First-principles data

Er8MnAl7O24 [P-1]; r²SCAN0 (remark: 4f moments left out; the magnetic order is undecided); magnetic moment per atom: 0.10 μ_B/atom
WMoPt4 [Pmmm]; r2SCAN meta-GGA; ΔH$_{f}$: -0.37 eV/atom
TaAlBa$_{2}$O$_{6}$ [No. 225]; r2SCAN meta-GGA; theoretical density: 7.58 g/cm^3; decomposition energy (negative if stable): 0 meV/atom; energy of cohesion: 6.55 eV/atom
AlCo$_{4}$Ge$_{3}$ [No. 146]; r2SCAN meta-GGA; theoretical density: 8.22 g/cm^3; decomposition energy (negative if stable): 54 meV/atom; energy of cohesion: 4.43 eV/atom; electronic density of states at the Fermi level N(E$_{F}$): 0.20 per eV per atom